Formula & Symmetry & Case & Method & Remark & Eem^vert (e⁻ capture, initial q = +5) [eV] & Vertical optical ionization energy, electron to the conduction band, initial charge state +4 [eV] & Vertical emission energy for recombination of a valence band hole with the defect in charge state +4 [eV] & Vertical photoionization energy for hole emission from charge state +5 [eV] \\
\hline
alpha-aluminium oxide & R-3c & point defect W_i, total magnetic moment 1 μB for q = +5 and 0 μB for q = +4 & HSE06 & one charge is never the lowest (negative U); the same atoms are lower as another defect; it has rearranged away from the named sites; a lower electronic state was found; an unsure charge correction; such energies were too low in their lab check & 3.68 & 7.30 & 0.82 & 4.43 \\